Calculated properties

crystal, system, method, remark, "electron affinity (from the bulk band edge, polarization's positive face) [eV]", "electron affinity (from the bulk band edge, polarization's negative face) [eV]"
"slab model of the orthorhombic Pca21 HfO2 (011) surface (free-standing, 8 cation layers)", "polarized along c, with F⁻ adsorbates on the positive surface and fluorine substituted for oxygen on the negative, each at a coverage of 2 per 37 Å²", one-shot HSE06 on r2SCAN+rVV10 orbitals and geometries, not checked against measurements; it may have no barrier to the lower form; only metastable; the k-mesh can miss a band edge, 0.78, 0.42
"slab model of the orthorhombic Pca21 Hf0.5Zr0.5O2 (011) surface (free-standing, 4 cation layers)", "spontaneous polarization along c, Hf/Zr/Hf/Zr plane sequence, 3 H2O/37 Å² adsorbed on each face, 1 H⁺/37 Å² shifted from the + face to the − face", HSE06 on r2SCAN+rVV10 geometries, not checked against measurements; sensitive to the arrangement of H; the k-mesh can miss a band edge, 1.96, 1.04